crystal, case, functional, remark, "energy of the transition state less that on the clean surface, both relative to the gas [eV]"
reaction Al(CH3)2Cl* → Al(CH3)Cl* + CH3* on Al-terminated RuAl(100) precovered with 2.5 acac per nm², "1.61 nm² cell, acac: acetylacetonate", rev-vdW-DF2, this method missed its lab check on clean surfaces' barriers; the saddle has no imaginary mode on a rigid slab; it binds differently on the clean surface; the clean surface's cell may differ in width, 0.10
reaction Ru(Me-amd)2(CO)2* → Ru(CH3NC(CH3)NCH2)(Me-amd)(CO)2* + H* on Ru(0001) precovered with 23.9 B per nm², "1.59 nm² cell, Me-amd: N,N'-dimethylacetamidinate", r²SCAN+rVV10//rev-vdW-DF2, the same calculation in rev-vdW-DF2 missed its lab check on clean surfaces' barriers; the saddle has no imaginary mode on a rigid slab; the surface itself rearranges; the search may have missed a lower arrangement of the layer; the clean surface was searched harder than the layer; it binds differently on the clean surface, 2.78